DFT results

Task: estimate the rMS-RPBEl result for rhenium at the zirconium position in polar orthorhombic ZrO<sub>2</sub> (site fraction 1/8) (remark: doubtful).
Answer: calculated largest eigenvalue gap in the neighborhood of the Fermi level 1.654 eV
When undoped ZrO2 (phase not stated) is measured, the band gap is 5.8 eV.

Task: estimate the HSE06+D3 result for a sheet of ZrSn3Se8 (P2/m) (2 layers).
Answer: average nearest-neighbor distance 2.687 angstrom, thickness t measured between outermost atomic centres 9.581 angstrom and average layer-to-layer distance 6.381 angstrom

Q: What does MS1 give for a neutral missing silicon atom (next to 2 Cu and 1 Si) in Ba<sub>3</sub>Cu<sub>2</sub>Si<sub>4</sub> (C2/m, monoclinic) (27-atom cell, chemical potentials of the pure elements) (remark: doubtful: it includes the strain energy of another functional's geometry)?
A: The formation energy E<sub>f</sub> is 1.26 eV.

Task: estimate the EAM (force field) result for Au<sub>4</sub>Al<sub>3</sub> (I4/mmm, tetragonal) (remark: doubtful: it relaxed to a cell whose proportions differ from the given one's by over 8%).
Answer: C<sub>11</sub> 105.3 GPa, C<sub>12</sub> 118.4 GPa, C<sub>13</sub> 95.47 GPa, C<sub>33</sub> 119.2 GPa and C<sub>44</sub> 28.94 GPa